Formula & Space group & Method & Result \\
\hline
C$_{35}$H$_{24}$Cu$_{2}$N$_{2}$O$_{14}$ & P$\bar{1}$, No. 2 & r2SCAN+rVV10 & unsigned quadrupole coupling constant (QCC) of Cu 98.7 MHz; highest Cu NQR frequency 49.4 MHz \\
RhIr$_{2}$Cu & C2/m, No. 12 & r2SCAN & average imaginary part of the interband relative permittivity (800–2500 nm) 101 \\
TaCo2Rh & P4/mmm & r2SCAN & principal component of the electric field gradient at the tantalum site 2.18 ×10²¹ V/m²; η$_{Q}$(Ta) 0.00; unsigned quadrupole coupling constant (QCC) of Ta 167 MHz; highest Ta NQR frequency 35.9 MHz; principal component of the electric field gradient at the cobalt site 4.42 ×10²¹ V/m²; η$_{Q}$(Co) 0.39 \\
CaPd$_{2}$Sn & R$\bar{3}$m, No. 166 & r2SCAN & Pd–Sn nearest-neighbor distance 2.71 Å; Ca–Pd nearest-neighbor distance 2.89 Å \\
K$_{2}$Cu$_{3}$As$_{4}$O$_{12}$ & C2/m, No. 12 & HSE06 & theoretical VBM–CBM gap 3.58 eV \\
B2 LuZn & Pm-3m & r2SCAN & Bader volume averaged over Lu sites 16.7 Å³; Bader volume averaged over Zn sites 24.8 Å³ \\
Hf$_{2}$ON$_{2}$ & P1, No. 1 & r2SCAN & distance to the convex hull 71 meV per atom; cohesive energy per atom 7.43 eV atom⁻¹; D$_{calc}$ 10.63 g/cm³; formation energy per atom including spin-orbit coupling -2.395 eV atom⁻¹ \\
Mg2Cu2Ga & Immm & r2SCAN & real permittivity ε′ at 633 nm -13; ε″(633 nm) 9.4 \\